| Crystal | Case | Method | Remark | Result |
|---|---|---|---|---|
| H-covered GaN(000-1) | neutral Sn atom on Ga's site, H on three top atoms in four, 1.05 nm² cell | RPBE//r2SCAN+rVV10 | r2SCAN+rVV10 missed its lab check; the polar slab has an unscreened field | 6th-to-2nd-layer segregation energy, negative when segregation is favoured 0.00 eV; segregation energy from the sixth to the fourth atomic layer, negative if favourable -0.10 eV |
| H-terminated GaN(0001) | neutral Sb atom on N's site, three-quarters of the surface atoms H-terminated, A = 1.05 nm² per cell | HSE06-D3(BJ)//r2SCAN+rVV10 | r2SCAN+rVV10 missed its lab check; includes a rearrangement of the surface; other bonds change too | 6th-to-2nd-layer segregation energy, negative when segregation is favoured -4.72 eV |
| clean (110) surface of InSb | neutral Ge atom on In's site, 1.80 nm² supercell | RPBE//r2SCAN+rVV10 | r2SCAN+rVV10 missed its lab check; its electronic state is in doubt | 6th-to-2nd-layer segregation energy, negative when segregation is favoured -0.02 eV |
| Cl-covered Ge(110) | neutral Se atom on Ge's site, 1.36 nm² cell | rev-vdW-DF2//r2SCAN+rVV10 | r2SCAN+rVV10 missed its lab check; includes the strain of a crowded layer; the dopant has lost some of that site's bonds | 6th-to-2nd-layer segregation energy, negative when segregation is favoured -1.19 eV |
| bare InAs(111)B surface in its (2×2) phase | neutral Al atom on In's site, 1.92 nm² supercell | rev-vdW-DF2//r2SCAN+rVV10 | r2SCAN+rVV10 missed its lab check | 6th-to-2nd-layer segregation energy, negative when segregation is favoured -0.04 eV; segregation energy from the sixth to the fourth atomic layer, negative if favourable 0.08 eV |
| bare InAs(111)B surface in its (2×2) phase | neutral Ga atom on In's site, 1.92 nm² supercell | HSE06-D3(BJ)//r2SCAN+rVV10 | r2SCAN+rVV10 missed its lab check | 6th-to-2nd-layer segregation energy, negative when segregation is favoured -0.17 eV; segregation energy from the sixth to the fourth atomic layer, negative if favourable 0.09 eV |